With r²SCAN with HSE06 band edges, we obtain for Mg on Ga's site in Y3Ga5O12 [Ia-3d] (site 16a at 0 0 0) (remark: further charges may be stable) a trap level Et − Ev (0/-) of 1.12 eV and a trap depth Ec − Et (0/-) of 4.23 eV.